Simulation summary

Crystal; Space group; Method; Remark; Mixing enthalpy with respect to Fm-3m RbCl and Fm-3m RbI [meV per atom]
Cl3IRb4; Pm-3m, no. 221; SCAN; doubtful: it includes the strain energy of another functional's geometry; 46.69
ClI3Rb4; Pm-3m, no. 221; PBE+D3; -; 27.84